Calculated properties

* β-titanium: r2SCAN (remark: doubtful: the cell is unstable against strain in DFT) single-crystal elastic constant C11 88.35 GPa, single-crystal elastic constant C12 124.0 GPa, single-crystal elastic constant C44 43.28 GPa
* Cu2SnGeO6 (space group R3): MACE-MPA-0 (machine-learned potential) single-crystal elastic constant C11 234.4 GPa, single-crystal elastic constant C12 155.3 GPa, single-crystal elastic constant C13 93.39 GPa, single-crystal elastic constant C33 203.0 GPa, single-crystal elastic constant C44 -6.20 GPa
* As3 Cu1 Sn4 (space group P-6m2): PET-OMAD-S (machine-learned potential) single-crystal elastic constant C11 60.29 GPa, single-crystal elastic constant C12 105.1 GPa, single-crystal elastic constant C13 34.09 GPa, single-crystal elastic constant C33 93.01 GPa, single-crystal elastic constant C44 8.52 GPa
* C1 Si2 (space group P-3m1): PET-OMAD-S (machine-learned potential) single-crystal elastic constant C11 161.2 GPa, single-crystal elastic constant C12 7.43 GPa, single-crystal elastic constant C13 165.1 GPa, single-crystal elastic constant C33 270.3 GPa, single-crystal elastic constant C44 60.01 GPa
* Al6 N5 Sb1 (space group P3m1): SevenNet-0 (machine-learned potential) single-crystal elastic constant C11 248.3 GPa, single-crystal elastic constant C12 114.5 GPa, single-crystal elastic constant C13 55.57 GPa, single-crystal elastic constant C33 123.0 GPa, single-crystal elastic constant C44 -14.80 GPa
* face-centered cubic tungsten: vdW-DF (remark: doubtful: the cell is unstable against strain in DFT) single-crystal elastic constant C11 60.60 GPa, single-crystal elastic constant C12 388.1 GPa, single-crystal elastic constant C44 -136.0 GPa
* O2 Sn1 Zn1 (space group P4/nmm): SevenNet-l3i5+D3(BJ) (machine-learned potential) single-crystal elastic constant C11 98.97 GPa, single-crystal elastic constant C12 111.0 GPa, single-crystal elastic constant C13 9.54 GPa, single-crystal elastic constant C33 48.68 GPa, single-crystal elastic constant C44 -71.04 GPa
* Ga2 N5 Sb1 Sc2 (space group I-4m2): SevenNet-l3i5 (machine-learned potential) single-crystal elastic constant C11 209.8 GPa, single-crystal elastic constant C12 79.29 GPa, single-crystal elastic constant C13 120.5 GPa, single-crystal elastic constant C33 191.4 GPa, single-crystal elastic constant C44 -538.8 GPa
* O8 Si1 Sn2 Ti1 (space group I-4m2): SevenNet-l3i5 (machine-learned potential) single-crystal elastic constant C11 282.7 GPa, single-crystal elastic constant C12 97.76 GPa, single-crystal elastic constant C13 116.6 GPa, single-crystal elastic constant C33 324.1 GPa, single-crystal elastic constant C44 -4.62 GPa
* LiO4I (space group I41/a): PBEsol (remark: doubtful: the cell is unstable against strain in DFT) single-crystal elastic constant C11 35.78 GPa, single-crystal elastic constant C12 73.08 GPa, single-crystal elastic constant C13 26.83 GPa, single-crystal elastic constant C33 40.14 GPa, single-crystal elastic constant C44 10.35 GPa
* strontium digermanide (space group I4/mmm): MACE-MPA-0 (machine-learned potential) single-crystal elastic constant C11 41.00 GPa, single-crystal elastic constant C12 25.87 GPa, single-crystal elastic constant C13 -1.64 GPa, single-crystal elastic constant C33 117.5 GPa, single-crystal elastic constant C44 -6.61 GPa
* MnHg3 (space group P4/mmm): PET-OMat-S (machine-learned potential) single-crystal elastic constant C11 61.36 GPa, single-crystal elastic constant C12 25.75 GPa, single-crystal elastic constant C13 44.04 GPa, single-crystal elastic constant C33 56.32 GPa, single-crystal elastic constant C44 8.70 GPa, maximum zone-centre phonon frequency ω_max of the modelled cell 101.4 cm^-1
* In2GaAlSe6 (space group R3): MACE-MPA-0 (machine-learned potential) single-crystal elastic constant C11 72.89 GPa, single-crystal elastic constant C12 67.68 GPa, single-crystal elastic constant C13 26.53 GPa, single-crystal elastic constant C33 63.72 GPa, single-crystal elastic constant C44 -6.68 GPa
* rock-salt SnSe (space group Fm-3m): r2SCAN single-crystal elastic constant C11 137.6 GPa, single-crystal elastic constant C12 12.11 GPa
* K2TaF4Cl2 (space group P4/mmm): MACE-MPA-0 (machine-learned potential) single-crystal elastic constant C11 62.88 GPa, single-crystal elastic constant C12 16.87 GPa, single-crystal elastic constant C13 11.13 GPa, single-crystal elastic constant C33 48.31 GPa, single-crystal elastic constant C44 10.46 GPa
* Fe2 Pt1 Ru1 (space group P4/mmm): SevenNet-0 (machine-learned potential) (remark: not the ground state) single-crystal elastic constant C11 282.6 GPa, single-crystal elastic constant C12 310.3 GPa, single-crystal elastic constant C13 239.6 GPa, single-crystal elastic constant C33 311.2 GPa, single-crystal elastic constant C44 44.74 GPa
* LiCdC12 (space group P6/mmm): PET-OMAD-S (machine-learned potential) single-crystal elastic constant C11 645.2 GPa, single-crystal elastic constant C12 132.3 GPa, single-crystal elastic constant C13 -48.57 GPa, single-crystal elastic constant C33 119.3 GPa, single-crystal elastic constant C44 -9.79 GPa
* Hf1 O8 Si1 Zr2 (space group I-4): PBE (remark: doubtful: the cell is unstable against strain in DFT) single-crystal elastic constant C11 325.7 GPa, single-crystal elastic constant C12 238.1 GPa, single-crystal elastic constant C13 119.1 GPa, single-crystal elastic constant C33 317.0 GPa, single-crystal elastic constant C44 -11.01 GPa
* P1 Pd1 Pt1 Sb1 (space group P3m1): PET-OMAD-S (machine-learned potential) single-crystal elastic constant C11 149.5 GPa, single-crystal elastic constant C12 106.8 GPa, single-crystal elastic constant C13 128.5 GPa, single-crystal elastic constant C33 172.9 GPa, single-crystal elastic constant C44 -70.89 GPa
* Cd2 Ge1 (space group Fm-3m): PET-OMat-S (machine-learned potential) single-crystal elastic constant C11 37.23 GPa, single-crystal elastic constant C12 42.53 GPa, single-crystal elastic constant C44 -10.17 GPa
* strontium magnesium fluoride (space group R-3m): PET-MAD-S 1.6 (machine-learned potential) single-crystal elastic constant C11 90.77 GPa, single-crystal elastic constant C12 94.51 GPa, single-crystal elastic constant C13 70.21 GPa, single-crystal elastic constant C33 151.2 GPa, single-crystal elastic constant C44 57.30 GPa
* NaCl-type silver(I) fluoride: PET-OMAD-S (machine-learned potential) single-crystal elastic constant C11 90.81 GPa, single-crystal elastic constant C12 64.61 GPa, single-crystal elastic constant C44 -4.92 GPa
* Al1 In1 Se3 (space group P6₃/mmc), with the lattice vectors of InAlS₃: PET-OMat-S (machine-learned potential) single-crystal elastic constant C11 142.6 GPa, single-crystal elastic constant C12 143.8 GPa, single-crystal elastic constant C13 85.94 GPa, single-crystal elastic constant C33 216.4 GPa, single-crystal elastic constant C44 44.65 GPa
* Mg4P2Se (space group P4/mmm): PET-OMat-S (machine-learned potential) single-crystal elastic constant C11 104.3 GPa, single-crystal elastic constant C12 21.45 GPa, single-crystal elastic constant C13 24.05 GPa, single-crystal elastic constant C33 136.4 GPa, single-crystal elastic constant C44 31.82 GPa